Crystal	Symmetry	System	Functional	Remark	Result	observed
InP	-	shear strain of +4.5% between the [001] and [110] directions	optB86b-vdW	-	electron effective mass m* 0.04 mₑ	unstrained InP (F-43m): electron mass 0.075 m_e (300 K)
KAlSe$_2$	I4/mcm, #140	biaxially strained by +2.4% in the (001) plane, cell otherwise fixed	r2SCAN meta-GGA	-	strong-absorption onset (α = 10 μm⁻¹) 4.379 eV; optical reflectance for 589 nm light 14.93 %; refractive index n (λ = 589 nm) 2.259; extinction coefficient κ (λ = 589 nm) 0.000; refractive index n (λ = 193 nm) 2.634; extinction coefficient κ (λ = 193 nm) 1.925	-
MnPt2Co3	C2/m	-0.75% uniaxial strain along [010]	r2SCAN meta-GGA	doubtful	mean atomic volume 13 Å^3/atom	-
TaTiNbW$_4$Cr	R-3m, #166	ordered R-3m structure with 0% unlike-atom pairs	HSE12s	-	computed band gap 0.0 eV	-
Ca$_3$AsBrCl$_2$	P4/mmm, #123	using the Ca$_3$PBrCl$_2$ cell parameters	r²SCANh	-	computed band gap 2.6 eV	-
TiCo$_3$	I4/mmm, #139	-	TM	-	net spin moment 0.8 Bohr magnetons per atom	-
Cu$_3$In$_2$Bi	Amm2, #38	-	DFT-LDA	doubtful: it includes the strain energy of another functional's geometry	ΔH$_f$ 0.2 eV/atom	-
Cs$_2$Cu$_2$Cd$_2$Se$_3$S	Cm, #8	+2.25% [100] uniaxial strain	LMBJ	doubtful	m$_h$* (harmonic average over directions) 2.595 mₑ	-
Ga$_2$Al$_2$B$_3$N$_7$	Imm2, #44	-	TASK	-	computed minimum direct band gap 4.282 eV	-
wolframite InTaO$_4$	-	ε$_{biax}$ = +2% in the (010) plane	DD-RSH-CAM	-	computed minimum direct band gap 6.182 eV; median optical excitation energy 10.66 eV	-
NaLiV$_2$Se$_3$S	C2/m, #12	ε$_{biax}$ = -1.5% in the (001) plane	MACE-MPA-0 (machine-learned potential)	-	E$_{strain}$ 2.665 meV/atom; average in-plane stress (tensile positive) -1.573 GPa	-
beta-Si$_3$N$_4$	P6$_3$/m, #176	-	r²SCAN+rVV10	-	electron effective mass m* 0.49 mₑ	Si3N4 (amorphous): electron mass 0.5 m_e (film, approximate value)
In$_2$Ga$_3$N$_3$Sb$_2$	R3m, #160	-	PET-OMAD-S (machine-learned potential)	without LO-TO splitting	highest optical phonon frequency at Γ 676 1/cm	-
Hf$_3$TiC$_2$S$_2$	P-3m1, #164	-	SCAN+rVV10	doubtful: it includes the strain energy of another functional's geometry	ΔH$_f$ -1.5 eV/atom	-
ZrPtS$_4$	P2/m, #10	-	r²SCAN+D3(BJ)	-	electron effective mass m* 0.45 mₑ	-
AlFeO$_3$	R3c, #161	-	CHGNet 0.3.0 (machine-learned potential)	not the ground state	c$_{44}$ 71.04 GPa; Hill-averaged Poisson ratio 0.294; aggregate compressional wave velocity V$_P$ 7.481 km s⁻¹; speed of sound (shear waves, polycrystal) 4.044 km s⁻¹; Debye temperature (elastic) 632.0 K	-
TiTa4Mo	F-43m	-	vdW-DF2	-	near-Fermi-level density of states (DOS, window half-width ≈ 0.2 eV) 1.511 states/eV per atom; Voigt–Reuss–Hill shear modulus 41.76 GPa; E$_{VRH}$ 115.0 GPa; c$_{11}$ 205.8 GPa; c$_{12}$ 131.5 GPa; c$_{44}$ 45.15 GPa	-
CrCu$_5$	P4/mmm, #123	-	mBEEF	not the ground state; doubtful: it includes the strain energy of another functional's geometry	ΔH$_f$ 0.2 eV/atom	-
Sr$_3$TiGeO$_7$	I4mm, #107	-	rigid-ion Morse (force field)	-	softest optical mode frequency at q = 0 (negative if unstable) 90.35 1/cm	-
AgCu$_2$AsSe$_4$	P-42m, #111	-	PBEsol+SOC	-	near-Fermi-level density of states (DOS, window half-width ≈ 0.2 eV) 0.626 states/eV per atom	-
Zr6FeSb2	P-62m	-	HISS	-	mean atomic volume 21 Å^3/atom	-
V$_7$Cr$_6$	R-3m, #166	ε$_{biax}$ = +1.5% in the (0001) plane	DFT (PBEsol)	doubtful: the average over energy may be far from the value at the Fermi level itself, and can even change the other way	near-Fermi-level density of states (DOS, window half-width ≈ 0.4 eV) 1.032 states/eV per atom	-
ThBi	R-3m, #166	+2% [0001] uniaxial strain	DFT (PBEsol)	-	softest optical mode frequency at q = 0 (negative if unstable) 44.96 1/cm	-
Ca$_3$Fe$_2$O$_5$Br$_2$	I4/mmm, #139	ε$_{biax}$ = -4.5% in the (001) plane	rev-vdW-DF2	-	net spin moment 0.5 Bohr magnetons per atom	-
B3 BeTe	-	-2.4% [110] uniaxial strain	WC	-	m$_h$* (harmonic average over directions) 0.277 mₑ	-
NaCaPbNbO$_6$	F-43m, #216	-	HSE06+BSE	-	n(589 nm) with excitonic effects 2.226	-
RuCu$_3$Al$_4$	P4/mmm, #123	-	HSE06 hybrid DFT	-	softest optical mode frequency at q = 0 (negative if unstable) 79.85 1/cm	-
Ba4CaO5	I4/m	-	DFT (PBEsol)	-	bulk elastic modulus 78 GPa	-
ordered Cd$_{0.125}$Hg$_{0.875}$Te	C2/m, #12	under 2 GPa pressure	r2SCAN meta-GGA	-	near-Fermi-level density of states (DOS, window half-width ≈ 0.4 eV) 0.449 states/eV per atom	-
Hg4Zn2S3Te3	P3m1	-	DFT (PBEsol)	-	softest optical mode frequency at q = 0 (negative if unstable) 13.84 1/cm	-
Cs$_4$IrS$_4$	C2/m, #12	+3% [100] uniaxial strain	r2SCAN meta-GGA	not the ground state	mean atomic volume 36 Å^3/atom	-
ordered V$_3$Sn$_{0.5}$Si$_{0.5}$	Pm-3, #200	-	HSE06 hybrid DFT	doubtful: the cells may be in different spin or electronic states, so their differences needn't come from the stated change	near-Fermi-level density of states (DOS, window half-width ≈ 0.2 eV) 1.006 states/eV per atom	-